formula, symmetry, method, result
CaBe2Ge2-type ThNi₂P₂, -, r²SCAN, mass density 9.04 g/cm^3; decomposition energy (negative if stable) 44 meV atom⁻¹; cohesive energy of the solid 5.48 eV atom⁻¹; density of states at the Fermi level 0.43 per eV per atom
Ca₃In₂N₄, "Pnnm, orthorhombic", r²SCAN, electronic part of the relative permittivity (ε_el) 6.67; frequency of the softest optical mode at the Brillouin-zone center 50 cm⁻¹; highest Γ-point phonon frequency including LO–TO splitting 585 cm⁻¹; average polar-mode frequency ⟨ω⟩ 67 cm⁻¹